| Crystal | Space group | System | Functional | Remark | Result |
|---|---|---|---|---|---|
| TiNbCSn | P-6m2 | - | MVS | - | DOS near EF (about ±0.4 eV) 0.502 states/eV per atom |
| PtSnS2Se2 | - | neutral Sn vacancy (VSn) in a sheet, 36-atom cell | HSE06 hybrid DFT | doubtful | CBM depth below vacuum 4.75 eV |
| Sn2Ir | Fm-3m | In-on-Sn substitution (InSn), 1 in 16 | optB88-vdW | - | DOS near EF (about ±0.4 eV) 0.459 states/eV per atom |
| In2La4O | I4/mmm | neutral La vacancy (VLa) (next to 2 O), 35-atom cell | r2SCAN meta-GGA | - | average outward movement of the atoms coordinating the defect site 0.192 Å; max. displacement of host atoms 0.373 Å |